Calculated properties

formula, system, theory, Ga-C internuclear distance for the bond broken in going from reactants to products [angstrom], Mayer bond order of the Ga–C bond broken in the reaction, H-F internuclear distance for the bond broken in going from reactants to products [angstrom], Mayer bond order of the H–F bond broken in the reaction, separation of the gallium and fluorine atoms between which the reaction forms a bond [angstrom], Ga-F Mayer bond order (bond formed by the reaction)
entrance-channel complex of the gas-phase Ga(C₂H₅)₂F + HF → Ga(C₂H₅)F₂ + C₂H₆ protolysis, spin singlet, ωB97X-D3(BJ), 1.95, 1.04, 0.98, 0.79, 2.29, 0.24